Computed values

Pt$_{3}$Sn/amorphous HfO$_{2}$ by DFT-r2SCAN (remark: a learned potential made the glass) → work function of the parted electrode 4.90 eV, unrelaxed work of separation 1.15 J/m²
R$\bar{3}$m RbErO$_{2}$(0001) deposited on I$\bar{4}$2d CuInSe$_{2}$(103), lattice match 2 by r2SCAN+rVV10 with HSE06 band edges (remark: 4f levels left out) → valence offset (film less substrate) -0.122 eV, conduction offset (film less substrate) 4.23 eV
Im-3m Mo(110) on I41/amd ZrSiO4(110) by r2SCAN+rVV10 → shortest distance across 2.08 Å, interface dipole 0.0879 eV
YF$_{3}$(001) with a Ta(110) overlayer by r2SCAN+rVV10 (remark: this method failed a lab check: a work of adhesion's change between two substrates) → work of separation 1.12 J/m², work of adhesion (at most twice the metal's surface energy) 1.12 J/m², contact angle 128 degrees
Pm-3m RbCaF3(110) on I-42d CuInSe2(101) by r2SCAN+rVV10 with HSE06 band edges → valence offset (film less substrate) -5.19 eV, conduction offset (film less substrate) 2.79 eV
AlAsP (P fraction 0.5)/In$_{0.4375}$Ga$_{0.5625}$As$_{0.1875}$P$_{0.8125}$ heterostructure, strained to AlAs$_{0.5}$P$_{0.5}$ (001) by HSE06 + spin-orbit coupling → electron barrier from the first layer into the second 0.233 eV, hole barrier from the first layer into the second -0.503 eV, computed first layer's gap 2.06 eV, computed second layer's gap 1.79 eV
F-43m ZnSe(110) on C2/m Sb2AsS2(20-1) by r2SCAN+rVV10 with HSE06 band edges → valence offset (film less substrate) -1.83 eV, conduction offset (film less substrate) -0.0958 eV
film of Fm$\bar{3}$m PbSe(110) on F$\bar{4}$3m CdSe(110) by r2SCAN+rVV10 → work of separation 0.796 J/m², shortest distance across 2.68 Å, interface dipole -0.486 eV